[r2SCAN+D3(BJ)-ATM] CdHfF6 (Fm-3m): computed bandgap = 6.67 eV
[hybrid DFT (HSE06)] MgIn4Ga4 (I4/mmm) (remark: doubtful): D(E) averaged from about 0.2 eV below to about 0.2 eV above EF = 0.334 states/eV per atom
[BEEF-vdW] (110)-oriented MgGa5 surface (C2/m), 14.7-Å-thick slab (remark: doubtful: it includes the strain energy of another functional's geometry): surface energy γ = 0.53 J/m²
[DFT (r2SCAN)] Hf4AuS8 (F-43m): D(E) averaged from about 0.4 eV below to about 0.4 eV above EF = 0.280 states/eV per atom
[DFT (PBEsol)] Al2SnSe (I-42d): compression modulus = 51 GPa
[hybrid DFT (HSE06)] (10-10)-oriented Cd3S2Se surface (P63mc), 7.3-Å-thick slab: computed minimum direct band gap = 2.355 eV
[r2SCAN+SOC] MgScNb2N4 (P2/m), neutral Sc antisite on the Mg site, 32-atom simulation cell, with respect to the elemental phases (remark: doubtful: it includes the strain energy of another functional's geometry): formation energy = -2.22 eV
[r2SCAN-L] chromium selenide bromide (Pmmn) (remark: doubtful): electron effective mass m* = 0.67 m₀
[SOGGA11] ScAgZn2 (Fm-3m), La dopant on a Sc site, 1 out of 8: substitutional energy = 0.34 eV
[DFT-LDA] Ti2Rh (I4/mmm), In substituting for Rh, 20% In: D(E) averaged from about 0.4 eV below to about 0.4 eV above EF = 0.743 states/eV per atom
[PET-OMat-S (machine-learned potential)] (110)-oriented Ti3InAl2 surface (P4/mmm), 6.1-Å-thick slab: surface energy γ = 1.44 J/m²
[hybrid DFT (HSE06)] RbTl3I4 (Cmmm), neutral O at an interstitial site, 32-atom simulation cell, with respect to the elemental phases (remark: doubtful: it includes the strain energy of another functional's geometry): formation energy = 0.78 eV
[DFT (r2SCAN)] NbVMo6 (Amm2), Zr dopant on a Nb site, 1 out of 4: D(E) averaged from about 0.4 eV below to about 0.4 eV above EF = 0.519 states/eV per atom
[HLE17] (100)-oriented MgZnSe2 surface (Pmn21), 6.1-Å-thick slab: E_vac − E_VBM = 7.20 eV
[HISS] (11-20)-oriented LiSnBr3 surface (R3c), 7.2-Å-thick slab: E_vac − E_VBM = 6.94 eV
[hybrid DFT (HSE06)] orthorhombic magnesium silicon nitride (Pna21), Y dopant on a Mg site, 1 out of 8: computed maximum gap around the Fermi energy = 4.353 eV, computed ε(lowest unoccupied) − ε(highest occupied) = 0.377 eV, net spin magnetisation per cell = 1 μ_B; vs measured: undoped MgSiN2 (Pna21): band gap = 5.6 eV (X-ray emission and absorption)
[hybrid DFT (HSE06)] Ta9MoNb2C6 (Cm), dopants on nearby sites: D(E) averaged from about 0.4 eV below to about 0.4 eV above EF = 0.258 states/eV per atom
[hybrid DFT (HSE06)] FrNa2AsS4 (I-42m), (100) surface, 7.2 Å film: computed bandgap = 3.41 eV
[DFT (r2SCAN)] Ti3Sn, slab cut parallel to the (110) plane, thickness: approx. 10 Å: D(E) averaged from about 0.2 eV below to about 0.2 eV above EF = 1.093 states/eV per atom
[DFT (PBEsol)] (10-10)-oriented pentacopper silicide surface (P-62m), 3.8-Å-thick slab: D(E) averaged from about 0.2 eV below to about 0.2 eV above EF = 0.352 states/eV per atom
[hybrid DFT (HSE06)] ScInO3 (R3), Ge substituting for In (site 1 of 2), 1 in 8: computed maximum gap around the Fermi energy = 3.992 eV, computed ε(lowest unoccupied) − ε(highest occupied) = 0.000 eV
[DFT-LDA] (010)-oriented ScIn2N3 surface (Immm), 4.6-Å-thick slab: E_vac − E_VBM = 4.56 eV
[DFT (PBEsol)] Ti6AuGa5 (Immm), Ta substituting for Ti (next to 2 Au, 6 Ga and 4 Ti), 1 in 18: substitutional energy = 0.58 eV
[r2SCAN+D3(BJ)-ATM+SOC] (101)-oriented HfTa4Nb5 surface (P4/mmm), 6.4-Å-thick slab: D(E) averaged from about 0.2 eV below to about 0.2 eV above EF = 1.186 states/eV per atom
[DFT (PBEsol)] (010)-oriented Zr2VN3 surface (Immm), 8.9-Å-thick slab: mean nearest-neighbour distance = 2.132 Å, distance between the top and bottom atomic planes of the slab = 6.818 Å, shortest interatomic distance d_min = 2.041 Å
[DFT (r2SCAN)] Ge5Si11 (P3m1), neutral vacant Ge site (site 2 of 5), calculated in a cell of 64 atoms: average outward displacement of the defect's nearest neighbors = -0.093 Å, greatest distance moved by any host atom = 0.211 Å
[hybrid DFT (HSE06)] iron dititanate (P-1), F dopant on an O site (next to 2 Fe and 2 Ti), 1 out of 20: computed maximum gap around the Fermi energy = 1.159 eV, computed ε(lowest unoccupied) − ε(highest occupied) = 0.725 eV, net spin magnetisation per cell = 1 μ_B, maximum local spin moment = 3.566 μ_B
[DFT (PBEsol)] Au3Cu (Pm-3m), (311) surface, 6.0 Å film: surface energy γ = 1.34 J/m²
[DFT (PBEsol)] InGa3P2As2 (R3m), Sn dopant on an As site (site 1 of 4), 1 out of 12 (remark: doubtful): net spin magnetisation per cell = 0.220 μ_B, maximum local spin moment = 0.019 μ_B
[DFT (PBEsol)] LaNiGa3 (I4mm), Zn dopant on a Ga site (6-fold site), 1 out of 15: D(E) averaged from about 0.4 eV below to about 0.4 eV above EF = 0.529 states/eV per atom
[DFT (r2SCAN)] KZnSb (P-6m2), In dopant on a Zn site, 1 out of 8: a = 4.555 Å, length of lattice vector c = 5.384 Å, mean dopant-site bond length (CN = 3) = 2.771 Å, ΔV/V (per-atom volumes) = 2.311 %
[DFT (r2SCAN)] Ca3La4, slab cut parallel to the (101) plane, thickness ≈ 11 Å, indexed as {771} in the underlying cubic cell, Sr substituted for the outermost Ca: D(E) averaged from about 0.2 eV below to about 0.2 eV above EF = 1.319 states/eV per atom